DFT results

Compound & System & Method & Remark & Core-level C 1s binding energy (from the vacuum level of the adsorbate-free surface, calibrated to one measured line) [eV] \\
\hline
hydroxylated monoclinic HfO2(001) surface (7.6 bridging OH/nm²) & C atom (bonded to 3 H and C; 2.5 Å above the adsorbate-free surface's top heavy atom) of intact adsorbed acetylacetone (enol), coverage 0.95 per nm² & HSE06 ΔSCF on r²SCAN+rVV10 geometries & its lab check passed, but had no case like this; at best metastable, as a reacted form is lower & 290.20 \\
β-Si3N4(0001) with 6.0 NH2 and 6.0 NH per nm² & C atom (in C9H24N3Zr; bonded to 2 H, N and C; one of 3 alike) of the adsorbed product of the step N-H* + Zr(NEtMe)4 → N-Zr(NEtMe)3* + HNEtMe, coverage 0.67 per nm² & PBEsol ΔSCF on r²SCAN+rVV10 geometries & its lab check passed, but had no case like this; the product may have lower forms & 289.44 \\
bare monoclinic ZrO2(-111) & C atom (bonded to 3 H and C; one of 4 alike) of intact adsorbed SiH2(NEt2)2, coverage 0.75 per nm² & r²SCAN ΔSCF on r²SCAN+rVV10 geometries & its lab check passed, but had no case like this & 289.75 \\
α-cristobalite SiO2 (101) with silanol number αOH = 4.9 nm⁻² (single silanols) & C atom (in C10H10Y; bonded to H, 2 C and Y; one of 10 alike) of the adsorbed product of the step O-H* + YCp3 → O-Y(C5H5)2* + CpH, coverage 0.61 per nm² & PBEsol ΔSCF on r²SCAN+rVV10 geometries & its lab check passed, but had no case like this; the product may have lower forms & 289.41 \\
am-Al2O3 with a surface OH concentration of 7.2 per nm² & C atom (in a molecule with no bond to the surface; bonded to O and Ru; one of 3 alike) of intact adsorbed tricarbonyl(2,3-dimethylbutadiene)ruthenium, coverage 0.90 per nm² & PBEsol ΔSCF on r²SCAN+rVV10 geometries & its lab check passed, but had no case like this; one small patch, and a learned potential made the glass; the surface is metastable, as it has a lower form & 292.76 \\